First-principles data

We ran r2SCAN+rVV10 on a cobalt-for-tantalum substitution (Co(Ta)) (site 2 of 2) in 6R-Se2Ta (1 in 8) (remark: doubtful) and found that its substitution energy E_sub is 2.30 eV.